Task: estimate the r²SCAN result for calcium nickel gold silicide (CaNiAuSi2) [#119].
Answer: energy of formation -0.53 eV per atom

Q: What does r²SCAN give for intermetallic YSc2Ga4 [#139]?
A: The nearest neighbours (Ga–Ga) is 2.61 Å, the nearest neighbours (Sc–Ga) is 2.89 Å and the nearest neighbours (Y–Ga) is 2.96 Å.

Q: What does r²SCAN give for intermetallic La8RuCu2 [#12]?
A: The electrons per atom (filled shells, Cu 3d) is 9.6 and the band centre from the Fermi level (filled shells, Cu 3d) is -3.08 eV.

Q: What does r²SCAN give for LaZn [Pnma]?
A: The reflectance (450 nm) is 63 %, the reflectance (550 nm) is 66 %, the reflectance (633 nm) is 65 % and the reflectance (650 nm) is 65 %.

Q: What does r²SCAN+rVV10 give for Cs3Pb2PaSe6 [C2/m]?
A: The volume is 34.3 Å³ per atom.

Q: What does r²SCAN shifted to the HSE06 gap give for ZnAl2Se4 [P-42m]?
A: The refractive index at long wavelengths is 2.39, the electronic permittivity is 5.70, the refractive index at 589 nm is 2.51, the birefringence at long wavelengths is 0.012, the birefringence at 589 nm is 0.010 and the Abbe number is 15.

Task: estimate the r²SCAN result for strontium cobalt arsenide (SrCo4As12) [#204].
Answer: net moment 0.12 μB per atom

Task: estimate the r²SCAN result for intermetallic Pd5Bi4 [#87].
Answer: unscreened plasma energy of free electrons 3.78 eV, least unscreened plasma energy over polarisations 3.55 eV, lowest plasmon 10.99 eV, plasmonic quality −ε1/ε2 at 633 nm 0.43, sunlight absorbed by an opaque piece 34 % and daylight through a 10 nm film 25 %

Q: What does r²SCAN give for intermetallic IrZn3 [#194]?
A: The volume is 13.6 Å³ per atom.

Task: estimate the r²SCAN result for intermetallic MgCuAuGa [#216].
Answer: interband ε2 (0.5 eV) 30, interband ε2 (0.75 eV) 22, interband ε2 (1 eV) 8.8, interband ε2 (1.25 eV) 6.9, interband ε2 (1.5 eV) 8.7 and interband ε2 (2 eV) 30

Task: estimate the r²SCAN+rVV10 result for C10H8ClMnN3O2 [#2].
Answer: nearest neighbours (C–H) 1.08 Å, nearest neighbours (C–O) 1.23 Å, nearest neighbours (C–N) 1.34 Å, nearest neighbours (N–N) 1.34 Å, nearest neighbours (Mn–O) 2.09 Å and nearest neighbours (Mn–Cl) 2.34 Å

Task: estimate the HSE result for copper tantalum oxide (Cu9Ta16O48) [#69].
Answer: calculated gap of one spin 2.14 eV

Task: estimate the r²SCAN+rVV10 result for lanthanum silver oxide (La3AgO) [#62].
Answer: plasma frequency 2.00 eV, rms Fermi velocity 2.47 ×10⁵ m/s, resistivity times mean free path 32.1 ×10⁻¹⁶ Ω m², lowest plasma frequency 1.83 eV, highest plasma frequency 2.17 eV and resistivity times mean free path along best axis 28.0 ×10⁻¹⁶ Ω m²

Q: What does r²SCAN give for NdMgNi4 [F-43m]?
A: The net moment without 4f moments is 0.65 μB per formula unit, the magnetisation without 4f moments is 0.087 T and the spin polarisation at Fermi level percent without 4f moments is -49.

Q: What does r²SCAN+rVV10 give for C28H46Ni [#2]?
A: The energy of formation is -0.11 eV per atom.

Q: What does r²SCAN+rVV10 give for EuUBr6 [C2/c]?
A: The nearest neighbours (U–Br) is 2.81 Å and the nearest neighbours (Eu–Br) is 2.95 Å.

Task: estimate the r²SCAN result for CrRh5Cu2 [I4/mmm].
Answer: permittivity at 633 nm (ε1) -21 and permittivity at 633 nm (ε2) 33

Q: What does r²SCAN give for intermetallic LaInAl3 [#74]?
A: The plasma frequency is 4.20 eV, the rms Fermi velocity is 6.49 ×10⁵ m/s, the resistivity times mean free path is 19.7 ×10⁻¹⁶ Ω m², the lowest plasma frequency is 3.42 eV, the highest plasma frequency is 5.30 eV and the resistivity times mean free path along best axis is 13.9 ×10⁻¹⁶ Ω m².

Task: estimate the r²SCAN+rVV10 result for cesium mercury tin bromide (Cs2Hg2SnBr4) [#139].
Answer: absorption of a small sphere in water (400 to 700 nm) 13 μm²/μm³ and absorption of a small sphere in water (700 to 1350 nm) 13 μm²/μm³

Task: estimate the r²SCAN with spin–orbit coupling result for WCr2Al [Imm2].
Answer: magnetic anisotropy constant 6.03 MJ/m³ and magnetic anisotropy energy 1.0 meV per magnetic atom

Task: estimate the r²SCAN+rVV10 result for praseodymium aluminum bromide (PrAl3Br12) [#152].
Answer: bulk over shear modulus 2.00, longitudinal sound speed 2.15 km/s, transverse sound speed 1.18 km/s, mean sound speed 1.31 km/s, Debye temperature 119 K and minimum lattice thermal conductivity 0.23 W/(m K)

Q: What does r²SCAN+U give for lithium chromium chloride (Li5CrCl8) [#65]?
A: The other spins edge below the valence band top is 0.21 eV and the other spins edge above the conduction band bottom is 1.29 eV.

Task: estimate the r²SCAN with spin–orbit coupling result for Na3MoO4Cl [#129].
Answer: valence spin splitting 0.00 meV, valence spin splitting coefficient α 0.00 eV Å, conduction spin splitting 0.00 meV and conduction spin splitting coefficient α 0.00 eV Å

Task: estimate the r²SCAN result for ordered Mg0.125Zn0.875 [#225].
Answer: states at the Fermi level 0.29 per eV per atom

Q: What does r²SCAN give for LaAu3Ga2 [C2/m]?
A: The mean Bader basin volume (La) is 22.2 Å³, the mean Bader basin volume (Au) is 23.4 Å³ and the mean Bader basin volume (Ga) is 15.0 Å³.

Q: What does r²SCAN+rVV10 give for RbBiSeS [#160]?
A: The distance to the next valence band is 0.48 eV.

Q: What does HSE give for titanium molybdenum selenide (Ti4MoSe4) [#87]?
A: The calculated band gap is 0.00 eV.

Q: What does r²SCAN give for Pr3ReO7 [Cmcm]?
A: The field gradient Vzz (Re) is -15.9 ×10²¹ V/m², the field gradient's asymmetry (Re) is 0.19, the quadrupole coupling size (Re) is 745 MHz and the highest NQR line (Re) is 222 MHz.

Task: estimate the r²SCAN+U result for lanthanum plutonium oxide (La2PuO6) [#71].
Answer: magnetisation 0.18 T

Task: estimate the HSE result for NpH2Br6 [#58].
Answer: calculated band gap 2.77 eV

Task: estimate the r²SCAN result for titanium iron boride (Ti3Fe20B6) [#225].
Answer: electrons per atom (filled shells, Ti 3d) 2.9, band centre from the Fermi level (filled shells, Ti 3d) -2.17 eV, electrons per atom (filled shells, Fe 3d) 6.7, band centre from the Fermi level (filled shells, Fe 3d) -2.82 eV, electrons per atom (filled shells, B 2p) 3.0 and band centre from the Fermi level (filled shells, B 2p) -4.31 eV

Q: What does r²SCAN shifted to the HSE06 gap give for SmCuOTe [#129] (remark: 4f levels left out)?
A: The calculated onset above band gap is 0.59 eV, the onset of direct absorption at 10 per μm is 3.19 eV, the direct absorption at 589 nm is 0.00 per μm and the efficiency of an ideal solar cell 0.5 μm thick by direct absorption is 5.7 %.